Simulation summary

1. amorphous InGaZnO4 (cooled at 3 K/ps), O atom (bonded to 1 In, 1 Ga and 2 Zn; 3.32 Å from the defect) at interstitial H (charge -1; as a hydroxyl; nearest metals Zn at 2.3 Å, Zn at 2.6 Å, Zn at 2.6 Å, In at 2.7 Å and Zn at 2.9 Å): r²SCAN (remark: such values missed their lab check; a learned potential made the glass; metals trap two of the electrons, and in HSE06 such forms are almost never as stable as charge +1; includes a lasting rearrangement of the glass) quadrupole coupling C_Q of ¹⁷O 2.50 MHz, field-gradient asymmetry η 0.86